Calculated properties

r²SCAN predicts that F added to a regular Si-Si bond near the interface of SiO2 on Si-strained Si0.75Ge0.25(001) (located in Si0.75Ge0.25, interface 1 at a distance of 1.6 Å) (remark: one site in one model; not checked against measurements) has a binding energy (positive if bound) relative to interstitial F 8.4 Å into the Si0.75Ge0.25 (Fermi level at the VBM of Si0.75Ge0.25) of 1.14 eV and a binding energy (positive if bound) relative to interstitial F 8.4 Å into the Si0.75Ge0.25 (Fermi level at mid-gap of Si0.75Ge0.25) of 1.14 eV.